Calculated properties

rhombohedral silver bismuth sulfide (#166), Ag self-interstitial (Ag(i)) by r2SCAN with HSE06 band edges -> (0/1+) CTL above the VBM 1.11 eV, (0/1+) CTL below the CBM 0.00 eV
hexagonal lanthanum oxide, H-vacancy pair (H(i)–Vac(La)) by PBE0 (remark: the host may rearrange around v_La–H_i(+1); the host may rearrange around v_La(0)) -> binding energy E_b for (Vac(La)-H(i))^{1+} from Vac(La)^{0} + H(i)^{1+} (energy released on pairing) 1.10 eV
orthorhombic calcium iridate (#63), dilute Ga solute by r2SCAN meta-GGA (remark: it replaces Ir; with a chemical potential of -0.12 eV for the replaced atom) -> enthalpy of solution from the pure element -2.79 eV
Ag2CdSiS4 (Pmn21), neutral Si vacancy, Si-rich by r2SCAN meta-GGA -> formation energy E_f 5.24 eV
orthorhombic SmHoS2Br2 (#25) by HSE06 hybrid DFT (remark: 4f levels left out) -> calculated monolayer band gap 3.84 eV
BaSn2S4 (Pnma), (100) surface, ending in S over 2 Sn, from the bulk band edges by HSE06 hybrid DFT -> CBM depth below vacuum 3.67 eV
cryolite-type sodium hexafluoroscandate (001) surface, top layer NaF, then F by r2SCAN meta-GGA -> displacement of surface fluorine atoms away from the middle of the slab 0.05 Å, displacement of surface sodium atoms away from the middle of the slab -0.23 Å
hafnium oxide, K(i) diffusion, monoclinic, 1+ charge state by HSE06 hybrid DFT (remark: this method missed its lab check) -> migration barrier along [0 1 0] 2.26 eV